G₀W₀@r²SCAN gives InBiBa2S5 (No. 36) (start: r²SCAN) a lowest direct QP gap from one-shot GW starting from r2SCAN of 3.05 eV and a minimum direct gap minus fundamental gap from G0W0 on top of r2SCAN of 0.46 eV.